1. InScCu4 in F-43m: HSE lowest zone-center optical phonon frequency (negative if imaginary) 101.2 cm^-1